Calculated properties

Formula, Space group, Functional, "Calculated band gap on the k-point mesh, which may exceed the true gap (0 if below 0.1 eV) [eV]"
Mn2CuF6, P42/mnm, r²SCAN, 0.00